DFT results

atomic Cl adsorbed on α-cristobalite SiO2(101) with 4.9 OCH3 per nm², coverage of 0.61 nm⁻² by RPBE-D3//r2SCAN+rVV10 (remark: not checked against measurements; at best metastable, as a reacted form is lower in r2SCAN+rVV10) -> adsorption energy (negative if bound) -0.66 eV, adsorption energy (against half a free Cl2 molecule) 0.64 eV